a Si dangling bond (backed by three O) with Sb in place of the Si near the interface of SiO2 on Si(001), 3.1 Å into the amorphous SiO2 from interface 1
functional: HSE06
remark: one site in one model; shallow levels aren't counted
stable charge across the gap of Si: 0.00 e

Si4O5N2 on Si(001), Si dangling bond (backed by three Si, a model of the Pb1 centre) with added NH2 near the interface, 1.1 Å into the Si from interface 2
functional: HISS
remark: one site in one model; shallow levels aren't counted; a lower structure may be missing
stable charge across the gap of Si: 0.00 e

Si dangling bond (backed by two Si and one O) with added SH near the interface of HfO2/SiO2 on Si(001), at a depth of 0.6 Å in Si, measured from interface 1 between its upper (001) face and SiO2
functional: r²SCAN
remark: one site in one model; shallow levels aren't counted; a lower structure may be missing
stable charge across the gap of Si: 0.00 e

Si dangling bond (backed by two Si and one O) with added O near the interface of HfO2 on Si(001), at a depth of 0.5 Å in Si, measured from interface 1 between its upper (001) face and HfO2
functional: HSE06
remark: one site in one model; shallow levels aren't counted; a lower structure may be missing; the passivant also bonds to other atoms
stable charge across the gap of Si: -1 e